- InGaZnO4 (amorphous, quench rate = 3 K/ps), In atom (neighbours O at 2.03, 2.11 and 2.18 Å; H at 1.77 Å; nearest metal In at 3.06 Å; 1.77 Å from the defect) at an O vacancy holding one H (charge 0; as H on metal; the missing O was bonded to 3 In; nearest metals In at 2.1 Å, In at 2.1 Å, In at 2.2 Å, Zn at 2.9 Å and Ga at 3.5 Å): LAK on r2SCAN geometries (remark: not checked against measurements; a learned potential made the glass; it may ionize in a larger cell; the isotropic part lacks core polarization; this form is never the stable one in HSE06) isotropic ¹¹⁵In HFCC 387 MHz, weakest principal hyperfine coupling to the indium-115 nucleus 348 MHz, middle eigenvalue of the In-115 hyperfine matrix (ordered by magnitude) 351 MHz, ¹¹⁵In A-tensor principal value (largest by absolute value) 462 MHz